First-principles data

r2SCAN run on BSb, sheet, +1.2% biaxial strain in its plane finished: ionisation energy = 4.72 eV
rVV10 run on ordered W₀.₅Mo₀.₅O₃, two-dimensional structure (remark: doubtful) finished: ionisation energy = 8.89 eV